Calculated properties

When Ag4Au5Cu (P2/m) is calculated with DFT (PBEsol) (remark: doubtful: the cell and its end members may not have kept one structure), the excess enthalpy over a mechanical mixture of P2/m Ag9Cu and P2/m Au9Cu is -60.78 meV per atom. We ran HSE06 hybrid DFT on the (001) surface of Y3Cu4Si2 (C2/m) (15.3 Å film) (remark: doubtful: the cells may differ in a second way, such as a distortion that only some of them made, so their differences needn't come from the stated change) and found that its average DOS within approximately ±0.2 eV of the Fermi level is 0.367 states/eV per atom. When a (10-11) film of Co2PtNi2 (about 9 Å thick (on the ordered crystal's own axes), with Pd for the outermost Co) is calculated with TM, the average DOS within approximately ±0.2 eV of the Fermi level is 1.168 states/eV per atom, the degree of spin polarisation around EF is -59.93 % and the maximum site-projected spin moment is 1.910 μB. We ran r2SCAN0 on O substituting for N (site 2 of 3) in α-P3N5 (C2/c) (1 of 20 replaced) and found that its calculated largest Eg near the Fermi energy is 3.683 eV, its calculated E_LUMO − E_HOMO is 3.683 eV, its total spin moment per cell is 1 μB and its maximum site-projected spin moment is 0.172 μB. As measured, P3N5 (amorphous) has an optical gap of 5.1 eV (film, approximate value). When the (100) surface plane of Cu8P (I4/mmm) (15.1 Å thick layer) is calculated with HSE06 hybrid DFT (remark: doubtful: it includes the strain energy of another functional's geometry), the E_surf is 1.3 J/m^2. When the (110) surface of Heusler Co2MnGa (Fm-3m) (8.0 Å film) is calculated with r2SCAN meta-GGA (remark: doubtful: it includes the strain energy of another functional's geometry), the E_surf is 2.2 J/m^2. We ran r2SCAN+D3(BJ) on N substituting for Se in Ba2Zn2O2SeTe (P3m1) (1 of 4 replaced) and found that its substitution energy is 4.3 eV. We ran r2SCAN meta-GGA on a neutral B interstitial in Zr2InC (R-3m) (52-atom cell, chemical potentials of the pure elements) and found that its defect formation energy is 1.3 eV.